2H-tungsten disulfide (space group P63/mmc) by rVV10 → bulk modulus 60 GPa; vs observed: bulk modulus 61 GPa
triclinic KSeO4 (space group P-1) by PBEsol → enthalpy of formation -1.0 eV atom⁻¹
triclinic ordered Ge2.5Si2.5C (space group P1) by rev-vdW-DF2 → density of states within about 0.4 eV of the Fermi energy 0.147 states/eV per atom
Cd2Zn3S5 (space group C2), (100) surface, 17.6 Å film by vdW-DF3-opt2 (remark: doubtful: it includes the strain energy of another functional's geometry) → surface formation energy 0.9 J/m^2
trigonal BiSb2Te3 (space group P-3m1), S_{Te} center (next to 3 Sb), 1 of 24 replaced by PBEsol0 (remark: doubtful) → calculated max. energy gap near E_F 0.489 eV, calculated energy of the lowest unoccupied state relative to the highest occupied state 0.489 eV
titanium dioxide-II (space group Pbcn), Lu_{Ti} center, 1 of 16 replaced by PET-OMat-S (machine-learned potential) → substitution energy 0.0 eV
(110)-oriented tetragonal V4Cr5 surface (space group I4/mmm), slab thickness = 6.1 Å by HSE06 → E_vac − E_F 4.9 eV
MgNi2Al (space group Fm-3m), (110) surface, 8.3 Å film by mBEEF (remark: doubtful: it includes the strain energy of another functional's geometry) → surface formation energy 1.5 J/m^2
rhombohedral zirconium disulfide (space group R-3m) by vdW-DF3-opt1 → effective mass of electrons 0.43 m_0
monoclinic SrPtIn4 (space group P21/m), neutral O_{i} center, supercell of 24 atoms by PBEsol → density of states within about 0.4 eV of the Fermi energy 0.358 states/eV per atom
rhombohedral BaMgCu2 (space group R-3m) by TM (remark: doubtful: it includes the strain energy of another functional's geometry) → enthalpy of formation 0.1 eV atom⁻¹
monoclinic InAsS (space group P21/m), Cd_{In} center, 1 of 8 replaced by r2SCAN (remark: doubtful) → substitution energy 0.0 eV
tetragonal Zr2Ag3 (space group I4/mmm) by r2SCAN → a-axis lattice constant 3.367 angstrom, c-axis length 17.34 angstrom
rhombohedral CaCu3Se3 (space group R-3), Mg_{Ca} center, 1 of 4 replaced by LDA → density of states within about 0.4 eV of the Fermi energy 0.593 states/eV per atom
tetragonal Ba2Zn4In3Sn (space group P-4m2), Li_{Zn} center (site 2 of 3), 1 of 16 replaced by PBEsol → substitution energy -0.1 eV
orthorhombic MgNiO2 (space group Pmmm), Mn_{Ni} center, 1 of 8 replaced by r2SCAN → substitution energy -1.4 eV